Computed values

We ran r²SCAN+rVV10 on Li2WO3(TeO3) (P3) and found that its formation energy from the elements is -2.0 eV per atom.